First-principles data

WC predicts that tungsten incorporated on the tantalum sublattice (W(Ta)) in trigonal K3ScTa2O9 (P-3m1) (x_W = 25%) has a DOS within ~0.4 eV of E_F of 0.478 states/eV per atom. HSE gives sodium incorporated on the tantalum sublattice (Na(Ta)) in D022 TaAl3 (substituted fraction x = 1/9) a DOS within ~0.4 eV of E_F of 0.152 states/eV per atom. GGA-PBEsol gives Hf substituting for Zr (14-fold site) in Zr5Al2Sn (Fmmm) (1 in 20) a DOS within ~0.4 eV of E_F of 1.169 states/eV per atom. r²SCAN gives Ga substituting for Al (12-fold site) in Co5Al6 (C2/m) (1 in 18) a DOS within ~0.4 eV of E_F of 0.397 states/eV per atom.